{"formula": "Ta2AgPd3Cu2", "sg": "I4/mmm, No. 139", "xc": "N12", "formation energy [eV per atom]": -0.12}
{"formula": "MgPbBr4", "sg": "P2/m, No. 10", "case": "nanosheet, 1-layer slab", "xc": "rVV10", "formation energy [eV per atom]": -1.38}
{"formula": "Mg2Sc6O", "sg": "Fm-3m, No. 225", "xc": "PBEsol", "formation energy [eV per atom]": -0.69}
{"formula": "SrScSb", "sg": "P4/nmm", "xc": "r2SCAN", "formation energy [eV per atom]": -0.93}
{"formula": "Mo2GaB", "sg": "P63/mmc", "xc": "r2SCAN", "formation energy [eV per atom]": -0.26}
{"formula": "HfZr2S6", "sg": "P-31m, No. 162", "xc": "SCAN+rVV10", "formation energy [eV per atom]": -1.84}
{"formula": "Mg2GaIn3O8", "sg": "R3m, No. 160", "xc": "PBEsol", "formation energy [eV per atom]": -2.01}
{"formula": "Ni4SnGeS8", "sg": "F-43m, No. 216", "xc": "LDA", "formation energy [eV per atom]": -0.44}
{"formula": "Ti8FeCoRh2", "sg": "I4/mmm, No. 139", "xc": "SevenNet-0 (machine-learned potential)", "formation energy [eV per atom]": -0.46}
{"formula": "LaTiSb2", "sg": "P4/nmm, No. 129", "xc": "r2SCAN", "formation energy [eV per atom]": -0.93}
{"formula": "Sn2SiGe4C", "sg": "Pm, No. 6", "xc": "r2SCAN", "formation energy [eV per atom]": 0.33}
{"formula": "Ba3Pd2Cu2", "sg": "C2/m, No. 12", "xc": "HSE06", "remark": "doubtful: it includes the strain energy of another functional's geometry", "formation energy [eV per atom]": -0.38}
{"formula": "Ru3Rh5", "sg": "Pmm2", "xc": "PBEsol", "formation energy [eV per atom]": 0.01}
{"formula": "InB2P2As", "sg": "P3m1, No. 156", "xc": "HSE06", "remark": "doubtful: it includes the strain energy of another functional's geometry", "formation energy [eV per atom]": 0.07}
{"formula": "SiSTe", "sg": "P2_1/c, No. 14", "xc": "rev-vdW-DF2", "formation energy [eV per atom]": -0.35}
{"formula": "MgAg2Zn", "sg": "Fm-3m, No. 225", "xc": "MACE-MPA-0 (machine-learned potential)", "formation energy [eV per atom]": -0.16}